Calculated properties

crystal  symmetry  method  calculated band gap E_g [eV]
Pt3Pd3FeMn  Amm2  PW91  0.00
TaAlO4  P-4m2  GW (G0W0@PBE)  4.64